DFT results

tetragonal Nd1 Ni2 Si2(001) surface (I4/mmm, #139), top layer Nd, then Si and, on the other side, top layer Si, then 2 Ni / r2SCAN meta-GGA / average surface energy of the two slab faces 1.68 J/m2 / average tensile surface stress (τ_11 + τ_22)/2 0.7 N/m
orthorhombic ordered PbZr0.2Ti0.8O3(130) surface (Cmm2, #35), top layer PbO, then O and, on the other side, top layer O, then TiO / r2SCAN meta-GGA / average surface energy of the two slab faces 0.99 J/m2 / average tensile surface stress (τ_11 + τ_22)/2 0.9 N/m